According to DFT (PBE), Al4PAs2Sb (space group Pm, no. 6) has an average of the 4 shortest interatomic distances from the Al site of 2.513 Å.
According to DFT-LDA, Zn2MgO3 (space group Cm, no. 8) has an electron band mass of 0.22 m0.
According to MACE-MPA-0 (machine-learned potential), Zn5S4Se (space group Immm) has a volume per atom of 17.1 Å³ per atom.
According to r2SCAN meta-GGA, SrVGe2O7 (space group Cmcm) has a magnetic moment per atom of 0.09 μ_B/atom.
According to PW91, In6P3As2Sb (space group P-4m2, no. 115) (remark: doubtful: it includes the strain energy of another functional's geometry) has an E_f of -0.20 eV per atom.
At the HSE06 hybrid DFT level, Ge2BiInS5 (space group P3m1) shows a theoretical lowest direct bandgap of 0.307 eV.
According to MACE-MPA-0+D3(BJ) (machine-learned potential), SnGeSi2O8 (space group Pmmm, no. 47) (under uniaxial strain of +2.4% in the [010] direction) has an E_strained − E_unstrained of 7.418 meV/atom and a uniaxial tensile stress (negative in compression) of 10.06 GPa.
According to DFT (PBE), Si2CGe (space group P3m1, no. 156) (under an applied pressure of 8 GPa) has a volume per atom of 14.4 Å³ per atom.
At the r2SCAN meta-GGA level, WHfSiGeO8 (space group Imm2, no. 44) (remark: doubtful: it includes the strain energy of another functional's geometry) shows an E_f of -2.55 eV per atom.
According to DFT-LDA, ordered Ge0.5Si2.5N4 (space group I-4, no. 82) (under uniaxial strain of -0.75% in the [110] direction) has a theoretical lowest direct bandgap of 3.854 eV.
At the DFT (PBE) level, lithium orthotitanate (space group Cmcm, no. 63) (under uniaxial strain of +0.5% in the [001] direction) shows a volume per atom of 10.2 Å³ per atom.
According to DFT (PBE), HgNi2CoLa3 (space group Cmcm, no. 63) has a highest spin moment of any atom of 0.000 μ_B.
At the r2SCAN meta-GGA level, Na3Y3Se5S (space group Cm) (at 2 GPa) shows a theoretical lowest direct bandgap of 2.716 eV.
According to DFT (PBEsol), HfGeO4 (space group P2/c) has an E_f of -2.62 eV per atom.
According to PET-OMat-S (machine-learned potential), InNi4Mn2Sb (space group R-3m, no. 166) ((0001) plane strained biaxially by +1%, remaining dimensions unchanged) has an E_strained − E_unstrained of 2.681 meV/atom and an average in-plane stress (tensile positive) of 3.023 GPa.
According to DFT (PBEsol), cubic perovskite cesium trifluorozincate has a minimum optical phonon frequency ω_min at the Γ point (imaginary modes negative) of 115.0 cm⁻¹, a mean electronic dielectric constant ε∞ of 2.850, a polarization-averaged long-wavelength refractive index of 1.688 and a birefringence n∥ − n⊥ relative to the optic axis of 0.000.